formula & method & remark & bond dissociation energy at 0 K [eV] \\
\hline
gas-phase GeOBr$_{2}$ fragmenting into GeBr$_{2}$ and atomic oxygen & r2SCAN-D4//ωB97X-D3(BJ) & not checked against measurements & 3.52 \\